Calculated properties

At the GGA-PBEsol level, substitutional hafnium on the iron site (Hf_Fe) in L12 PtFe3 in Pm-3m, No. 221 (1/24 substitution) shows a density of states within about 0.4 eV of the Fermi level of 1.206 states/eV per atom, a spin polarisation near the Fermi level of -24.39 %, a net spin moment of the cell of 59.68 μB and a largest spin moment on one atom of 2.664 μB.

At the MEAM (force field) level, a (11-20) slab of CoFe3Mn3 in R3m, No. 160 (film 3.6 angstroms in thickness) (remark: not the ground state) shows a surface energy of 1.96 J/m².

At the GGA-PBEsol level, a (100) slab of NpOSe in P4/nmm, No. 129 (film 3.8 angstroms in thickness) (remark: doubtful) shows a density of states within about 0.2 eV of the Fermi level of 2.242 states/eV per atom and a spin polarisation near the Fermi level of 100 %.

At the PET-OMAD-S (machine-learned potential) level, NbZr3HfN5 in I4mm, No. 107 shows a lowest optical phonon at the zone centre (negative if imaginary) of 91.16 cm⁻¹.

At the LDA level, substitutional lanthanum on the barium site (La_Ba) in CuBa in R-3m, No. 166 (1/14 substitution) shows a density of states within about 0.4 eV of the Fermi level of 0.804 states/eV per atom.

According to HSE, a (11-20) slab of SnPdAuAg in P3m1, No. 156 (film 7.7 angstroms in thickness) has a density of states within about 0.2 eV of the Fermi level of 0.292 states/eV per atom.

According to vdW-DF-cx, the (001) surface of Mg3WN3 in Cmcm (6.6 Å film) (remark: doubtful: it includes the strain energy of another functional's geometry) has a surface energy of 1.35 J/m².

At the HSEsol level, the (110) surface of Cs5H4Br in C2/m (13.0 Å film) shows a computed band gap of 2.92 eV.

At the r²SCAN level, the (100) surface of K5H3F2 in C2/m (11.1 Å film) shows a surface energy of 0.44 J/m².

At the HSE level, AgHf2S4 in Fd-3m, No. 227 shows a bulk modulus of 83 GPa.

At the GGA-PBEsol level, substitutional zinc on the magnesium site (Zn_Mg) (site 5 of 5) in CoMg15 in P-6m2, No. 187 (1/45 substitution) shows a substitution energy of -0.04 eV.

According to HSE, a (110) slab of BiInAg in F-43m, No. 216 (film 7.2 angstroms in thickness) has a work function of 4.38 eV.